GeSi2 (space group P-3m1)
functional: PET-OMAD-S (machine-learned potential)
bulk modulus K: 80 GPa

trigonal MgIn₂HfO₆ (space group No. 164)
functional: MACE-MPA-0 (machine-learned potential)
bulk modulus K: 149 GPa